Relaxed structures from a DFT study of CHC(C)NH adsorbed on Co/Si-terminated CoSi2(110)

They can include metastable forms and reference structures, such as a clean host or a free molecule. Learned potentials proposed many of the starting structures, and made any amorphous part.

A slab (C3Co30H2NSi60), relaxed in rev-vdW-DF2 with the first 54 atoms held:
96
Lattice="11.3475 0 0 -3.7825 10.6985 0 0 0 22.5" pbc="T T F"
Co 0 0 6
Si 6.935 0.446 6
Si 9.456 1.337 6
Co 5.043 1.783 6
Si 0.63 2.229 6
Si 3.152 3.12 6
Co -1.261 3.566 6
Si 5.674 4.012 6
Si 8.195 4.904 6
Co 3.783 5.349 6
Si -0.63 5.795 6
Si 1.891 6.687 6
Co -2.522 7.132 6
Si 4.413 7.578 6
Si 6.935 8.47 6
Co 2.522 8.915 6
Si -1.891 9.361 6
Si 0.63 10.253 6
Si 1.261 0.446 7.891
Co 8.195 0.892 7.891
Si 3.783 1.337 7.891
Si 6.304 2.229 7.891
Co 1.891 2.675 7.891
Si 8.826 3.12 7.891
Si 0 4.012 7.891
Co 6.935 4.458 7.891
Si 2.522 4.904 7.891
Si 5.043 5.795 7.891
Co 0.63 6.241 7.891
Si 7.565 6.687 7.891
Si -1.261 7.578 7.891
Co 5.674 8.024 7.891
Si 1.261 8.47 7.891
Si 3.782 9.361 7.891
Co -0.63 9.807 7.891
Si 6.304 10.253 7.891
Co 0 0 9.783
Si 6.935 0.446 9.783
Si 9.456 1.337 9.783
Co 5.043 1.783 9.783
Si 0.63 2.229 9.783
Si 3.152 3.12 9.783
Co -1.261 3.566 9.783
Si 5.674 4.012 9.783
Si 8.195 4.904 9.783
Co 3.783 5.349 9.783
Si -0.63 5.795 9.783
Si 1.891 6.687 9.783
Co -2.522 7.132 9.783
Si 4.413 7.578 9.783
Si 6.935 8.47 9.783
Co 2.522 8.915 9.783
Si -1.891 9.361 9.783
Si 0.63 10.253 9.783
Co 8.216 0.878 11.6
Co 6.963 4.456 11.641
Co 5.645 8.011 11.625
Co -0.639 9.812 11.647
Si 1.245 0.447 11.707
Si 3.796 1.329 11.702
Si 6.335 2.222 11.669
Co 1.886 2.671 11.669
Si 8.847 3.106 11.696
Si -0.005 3.997 11.705
Si 2.544 4.89 11.713
Si 5.05 5.772 11.695
Co 0.647 6.247 11.744
Si 7.55 6.692 11.673
Si -1.272 7.599 11.659
Si 1.258 8.505 11.665
Si 3.779 9.363 11.684
Si 6.312 10.238 11.681
Si 9.427 1.307 13.541
Co 5.143 1.747 13.525
Si 3.27 3.056 13.511
Si 5.712 4.012 13.544
Si 8.219 4.886 13.541
Co 8.781 7.148 13.521
Si 6.889 8.452 13.533
Co 2.541 8.946 13.543
Si -1.92 9.362 13.524
Si 0.646 10.248 13.514
Si 7.033 0.454 13.55
Si 0.674 2.159 13.64
Co -1.232 3.488 13.619
Co 3.843 5.32 13.588
Si -0.707 5.897 13.581
Si 1.941 6.775 13.558
Si 4.427 7.597 13.563
Co 7.527 10.666 13.553
C 0.052 4.537 14.561
C 1.932 2.997 14.87
C 1.355 4.375 14.915
N 2.252 5.53 14.877
H 2.183 2.503 15.819
H 2.592 5.861 15.787

A slab (C3Co30H2NSi60), relaxed in rev-vdW-DF2 with the first 54 atoms held:
96
Lattice="11.3475 0 0 -3.7825 10.6985 0 0 0 22.5" pbc="T T F"
Co 0 0 6
Si 6.935 0.446 6
Si 9.456 1.337 6
Co 5.043 1.783 6
Si 0.63 2.229 6
Si 3.152 3.12 6
Co -1.261 3.566 6
Si 5.674 4.012 6
Si 8.195 4.904 6
Co 3.783 5.349 6
Si -0.63 5.795 6
Si 1.891 6.687 6
Co -2.522 7.132 6
Si 4.413 7.578 6
Si 6.935 8.47 6
Co 2.522 8.915 6
Si -1.891 9.361 6
Si 0.63 10.253 6
Si 1.261 0.446 7.891
Co 8.195 0.892 7.891
Si 3.783 1.337 7.891
Si 6.304 2.229 7.891
Co 1.891 2.675 7.891
Si 8.826 3.12 7.891
Si 0 4.012 7.891
Co 6.935 4.458 7.891
Si 2.522 4.904 7.891
Si 5.043 5.795 7.891
Co 0.63 6.241 7.891
Si 7.565 6.687 7.891
Si -1.261 7.578 7.891
Co 5.674 8.024 7.891
Si 1.261 8.47 7.891
Si 3.782 9.361 7.891
Co -0.63 9.807 7.891
Si 6.304 10.253 7.891
Co 0 0 9.783
Si 6.935 0.446 9.783
Si 9.456 1.337 9.783
Co 5.043 1.783 9.783
Si 0.63 2.229 9.783
Si 3.152 3.12 9.783
Co -1.261 3.566 9.783
Si 5.674 4.012 9.783
Si 8.195 4.904 9.783
Co 3.783 5.349 9.783
Si -0.63 5.795 9.783
Si 1.891 6.687 9.783
Co -2.522 7.132 9.783
Si 4.413 7.578 9.783
Si 6.935 8.47 9.783
Co 2.522 8.915 9.783
Si -1.891 9.361 9.783
Si 0.63 10.253 9.783
Co 1.864 2.67 11.626
Co 0.598 6.266 11.601
Co 5.664 8.005 11.61
Co -0.59 9.834 11.604
Si 1.286 0.432 11.682
Si 3.787 1.366 11.701
Si 6.276 2.245 11.697
Si 8.867 3.154 11.729
Si 0.001 4.032 11.683
Co 6.949 4.469 11.66
Si 2.481 4.911 11.677
Si 5.02 5.793 11.717
Si 7.567 6.704 11.718
Si -1.268 7.619 11.684
Si 1.266 8.476 11.688
Si 3.794 9.333 11.661
Si 6.317 10.212 11.674
Co 8.211 0.91 11.773
Si 6.892 0.373 13.512
Si 5.506 4.058 13.522
Co 3.662 5.391 13.538
Co -2.535 7.329 13.549
Co 2.521 8.891 13.529
Co -3.688 10.538 13.531
Si 9.607 1.252 13.581
Co 4.97 1.817 13.609
Si 0.666 2.145 13.564
Si 3.079 3.109 13.557
Co -1.181 3.631 13.607
Si 8.321 5.044 13.564
Si -0.621 5.879 13.588
Si 1.757 6.687 13.568
Si 4.422 7.587 13.56
Si 6.763 8.4 13.61
Si -1.651 9.455 13.624
Si 0.635 10.236 13.591
C 7.085 3.996 14.505
N 6.614 1.627 14.812
C 7.56 2.758 14.831
C 9.013 2.453 14.857
H 6.41 1.249 15.746
H 9.54 2.518 15.822

A slab (C3Co30H2NSi60), relaxed in rev-vdW-DF2 with the first 54 atoms held:
96
Lattice="11.3475 0 0 -3.7825 10.6985 0 0 0 22.5" pbc="T T F"
Co 0 0 6
Si 6.935 0.446 6
Si 9.456 1.337 6
Co 5.043 1.783 6
Si 0.63 2.229 6
Si 3.152 3.12 6
Co -1.261 3.566 6
Si 5.674 4.012 6
Si 8.195 4.904 6
Co 3.783 5.349 6
Si -0.63 5.795 6
Si 1.891 6.687 6
Co -2.522 7.132 6
Si 4.413 7.578 6
Si 6.935 8.47 6
Co 2.522 8.915 6
Si -1.891 9.361 6
Si 0.63 10.253 6
Si 1.261 0.446 7.891
Co 8.195 0.892 7.891
Si 3.783 1.337 7.891
Si 6.304 2.229 7.891
Co 1.891 2.675 7.891
Si 8.826 3.12 7.891
Si 0 4.012 7.891
Co 6.935 4.458 7.891
Si 2.522 4.904 7.891
Si 5.043 5.795 7.891
Co 0.63 6.241 7.891
Si 7.565 6.687 7.891
Si -1.261 7.578 7.891
Co 5.674 8.024 7.891
Si 1.261 8.47 7.891
Si 3.782 9.361 7.891
Co -0.63 9.807 7.891
Si 6.304 10.253 7.891
Co 0 0 9.783
Si 6.935 0.446 9.783
Si 9.456 1.337 9.783
Co 5.043 1.783 9.783
Si 0.63 2.229 9.783
Si 3.152 3.12 9.783
Co -1.261 3.566 9.783
Si 5.674 4.012 9.783
Si 8.195 4.904 9.783
Co 3.783 5.349 9.783
Si -0.63 5.795 9.783
Si 1.891 6.687 9.783
Co -2.522 7.132 9.783
Si 4.413 7.578 9.783
Si 6.935 8.47 9.783
Co 2.522 8.915 9.783
Si -1.891 9.361 9.783
Si 0.63 10.253 9.783
Co 8.166 0.893 11.613
Co 6.937 4.466 11.598
Co 5.706 8.04 11.617
Si 1.246 0.447 11.695
Si 3.801 1.345 11.724
Si 6.297 2.246 11.688
Co 1.891 2.674 11.691
Si 8.822 3.119 11.69
Si -0.015 4.013 11.698
Si 2.533 4.922 11.695
Si 5.055 5.81 11.677
Co 0.627 6.229 11.659
Si 7.571 6.689 11.684
Si -1.256 7.564 11.664
Si 1.276 8.451 11.673
Si 3.798 9.362 11.67
Si 6.293 10.281 11.688
Co -0.613 9.816 11.754
Si 3.206 3.222 13.505
Si 8.152 4.896 13.534
Si -0.675 5.777 13.523
Si 1.933 6.699 13.51
Co 8.803 7.12 13.533
Si 4.489 7.62 13.54
Co 2.576 8.904 13.513
Co 11.272 0.115 13.61
Si 6.951 0.463 13.57
Si 9.334 1.34 13.565
Co 5.056 1.892 13.596
Si 0.592 2.294 13.565
Co 10.05 3.556 13.562
Si 5.742 4.071 13.559
Co 3.834 5.407 13.55
Si 6.919 8.513 13.551
Si -1.899 9.274 13.596
Si 0.73 10.221 13.639
C 1.571 0.125 14.55
N 2.053 2.447 14.818
C 3.957 0.778 14.914
C 2.509 1.039 14.913
H 1.932 2.933 15.716
H 4.527 0.894 15.849
